First-principles data

trigonal tin selenide (Sn$_{2}$Se$_{3}$) (space group P$\bar{3}$m1); rVV10 (remark: without LO-TO splitting); top zone-centre optical mode 187 cm⁻¹